First-principles data

We ran PBEsol on diffusion of the Ni vacancy along the Σ5 (210)[001] symmetric tilt grain boundary in CsCl-type NiAl (remark: not checked against measurements) and found that its segregation energy from the same defect in bulk NiAl (negative if bound) is -0.03 eV.